When ordered Hg0.5Zn0.5Te (R3m, rhombohedral) is calculated with DFT (PBEsol), the volume is 31 Å³ per atom.
When Cd3SeTe2 (Cm) (Cm order with 39% unlike pairs) is calculated with PET-OMAD-S (machine-learned potential), the volume is 32 Å³ per atom.